clean (111) surface of copper, tricarbonyl(trimethylenemethane)ruthenium adsorbed on a full inhibitor layer of butanoic acid (bound by nPrCOOH → C4H7O2* + ½ H2; 6.1 per nm²), 1.48 nm² supercell, gas pressure 10 Pa
functional: transition-state theory on rev-vdW-DF2//r2SCAN+rVV10
remark: not checked against measurements; with estimated vibrations
log10 of the equilibrium fractional coverage of the molecular (non-dissociated) precursor state at 250 °C, ignoring its reactions: -11.3